Crystal  Symmetry  Case  Theory  Remark  Result
SiMe2(NMe2)2 adsorbed on bare β-Ga2O3(010)  -  coverage 0.73 per nm², intact  ωB97M-V//r²SCAN+rVV10  not checked against measurements; the surface is metastable, as it has a lower form; at best metastable, as a reacted form is lower in r2SCAN+rVV10  electronic adsorption energy ΔE_ads, exothermic negative -2.80 eV
low-density non-crystalline InGaZnO4 (mass density 5.53 g/cm³)  -  Zn atom (neighbours O at 2.02, 2.03 and 2.12 Å; H at 1.66 Å; nearest metal Zn at 2.80 Å; 1.54 Å from the defect) at an O vacancy holding one H (charge +1; as H on metal; the missing O was bonded to 1 In and 2 Zn; nearest metals Zn at 1.5 Å, Zn at 1.6 Å, In at 2.5 Å, Ga at 2.9 Å and Zn at 3.4 Å)  r2SCAN  such values missed their lab check; a learned potential made the glass  ⁶⁷Zn quadrupolar coupling constant C_Q 19.2 MHz; asymmetry parameter η of the electric field gradient tensor 0.37
wurtzite ZnO  P63mc  Pb on Zn's site, charge +2, atom: Pb with 4 O at 2.09 to 2.11 Å, part of the defect  r2SCAN  -  ground-state q_Bader(Pb) 1.89 e
CH3C(CH3)N(ads) → CH3C(CH2)N(ads) + H(ads) on NiAl(110) with mixed Al/Ni termination  -  -  harmonic transition-state theory on r²SCAN+rVV10//rev-vdW-DF2  the same calculation in rev-vdW-DF2 missed its lab check on barriers  log10 of the rate constant of the forward reaction in s⁻¹ at 200 °C 3.1; log10 of the rate constant of the forward reaction in s⁻¹ at 300 °C 4.9; log10 of the rate constant of the forward reaction in s⁻¹ at 400 °C 6.2; lg(k_rev/s⁻¹) at 300 °C, site-normalised, unit coverages 6.5